DFT results

Rb3AlGa2O6 (C2/m) was studied in CAM-B3LYP, where its V/N equals 12.8 A^3/atom.